* monoclinic Al1 Ba2 O5 Y1 [P2_1/m]: HSE06 hybrid DFT computed band gap 5.09 eV
* monoclinic Mn2 Nd2 O7 [P2_1]: r2SCAN+U density 6.58 g/cm³, energy above competing phases -3 meV/atom
* Zn2GeAs5 [I-42m]: r2SCAN meta-GGA volume 23.2 Å³ per atom
* Ca2Mg(CO3)3 [P31c]: r2SCAN meta-GGA lattice thermal conductivity in its best direction at 300 K by the Boltzmann equation in r2SCAN 2.20 W/(m K)
* orthorhombic Al5 O18 Rh1 Te3 [Cmm2]: r2SCAN meta-GGA net magnetic moment 0.00 μB per atom
* rhombohedral Li3 Sb3 Sn1 Te7 [R3]: r2SCAN meta-GGA volume 29.5 Å³ per atom
* hexagonal Ag3 Mg1 [P6_3/mmc]: r2SCAN meta-GGA density 8.27 g/cm³, energy above competing phases -6 meV/atom, cohesive energy 2.71 eV/atom, states at Fermi level 0.24 per eV per atom
* monoclinic Bi1 Hf2 O7 Pr1 [Cc]: HSE06 hybrid DFT (remark: 4f levels left out) computed band gap 4.96 eV
* zinc-blende BeSe [F-43m]: AFQMC on the volume (with the RPA's size correction and r2SCAN+rVV10's curve) volume by AFQMC 16.95 Å³ per atom, bulk modulus by AFQMC 82 GPa [observed: bulk modulus 92 GPa (zincblende)]
* rhombohedral Ir1 Na1 O2 [R-3m]: r2SCAN meta-GGA volume 11.1 Å³ per atom
* orthorhombic Cs2 Sn1 Zn1 [Cmcm], (310)-oriented surface: r2SCAN meta-GGA surface energy 0.21 J/m²
* Ga3AsP2 [P63mc]: r2SCAN meta-GGA volume 21.1 Å³ per atom